DFT results

Q: What does HSE give for Zn<sub>7</sub>Al<sub>2</sub>O<sub>14</sub>H<sub>14</sub>Br<sub>6</sub>F<sub>4</sub> (P-1)?
A: The calculated band gap is 2.8 eV.